Q: What does DFT (r2SCAN) give for a neutral Sc-site vacancy (11-fold site) in Sc₂Pd₃Sn₂ (R3m) (28 atoms per supercell)?
A: The density of states within about 0.4 eV of the Fermi energy is 0.584 states/eV per atom.